Simulation summary

With r2SCAN, we obtain for Y2NiP (P21/m) a mean net atomic charge of Y from Bader analysis of 1.58 e, a mean net atomic charge of Ni from Bader analysis of -1.43 e and a mean net atomic charge of P from Bader analysis of -1.74 e.